DFT results

r2SCAN+rVV10 gives orthorhombic YCrB4 in Pbam a heat of formation of -0.7 eV/atom. DFT (r2SCAN) predicts that the (0 2 1) face of orthorhombic TbCuSi2 in Cmcm has a work function φ of 3.0 eV. hybrid DFT (HSE06) predicts that NaAl(PO4)F in C2/c has a calculated band gap of 7.8 eV. DFT (r2SCAN) predicts that SrFe4Sb12 in Im-3 has a crystal density of 7.49 g/cc, an E_compound − E_competing phases of 45 meV/atom, an energy of cohesion of 3.09 eV/atom and a density of states at the Fermi level of 0.27 per eV per atom. hybrid DFT (HSE06) predicts that tetragonal AgAlSnSe4 in I-4 has a calculated band gap of 2.1 eV. Measurements on AgAlSnSe4 (tetragonal) find a band gap of 1.85 eV. the RPA on the volume (on r2SCAN's orbitals) gives hexagonal CaCu5 in P6/mmm an equilibrium volume V_0 within the random phase approximation (RPA) of 15.08 Å³/atom. r2SCAN+U gives trirutile-type lithium hexafluoromolybdate(IV) a calculated band gap of 1.8 eV. DFT (r2SCAN) gives BaMg2Cu2 in C2/m a bulk modulus B_0 of 34 GPa. r2SCAN+U gives monoclinic Ge2VO6 in C2/c a net spin moment of 0.1 μB/atom. DFT (r2SCAN) gives orthorhombic YTi4N6 in Cmcm a volume per atom of 10 Å³/atom. G0W0 with spin-orbit coupling gives Cs2LiAlF6 in P-3m1 a calculated band gap of 11.9 eV. DFT (r2SCAN) gives trigonal MnPt2Se6 in P-31m a net spin moment of 0.0 μB/atom. DFT (r2SCAN) gives the (3 0 1) face of tetragonal V8Cr in I4/mmm a work function φ of 4.8 eV. r2SCAN+rVV10 predicts that rhombohedral Sb2TeI in R-3m has a volume per atom of 35 Å³/atom. DFT (r2SCAN) predicts that the (2 1 1) face of Ga-1212 (Sr2YCu2GaO7) (remark: may be polar) has an E_surf of 1.2 J/m2. hybrid DFT (HSE06) predicts that triclinic ScSe5 in P-1 has a calculated band gap of 1.7 eV.